Calculated properties

Calculations on Cs2Se5 (space group P2_12_12_1, No. 19) with r2SCAN+rVV10 yield a volume of 34.7 Å³ per atom.